When MoCl5 adsorbed on a full inhibitor layer of pentanenitrile (bound by BuCN → C5H8N* + ½ H2; 2.6 per nm²) on clean Mo(110) surface (1.54 nm² cell, gas at 10 Pa) is calculated with transition-state theory on rev-vdW-DF2//r2SCAN+rVV10 (remark: not checked against measurements; with estimated vibrations), the log10 of the equilibrium fractional coverage by the intact molecule, ignoring reactions (400 °C) is -2.2.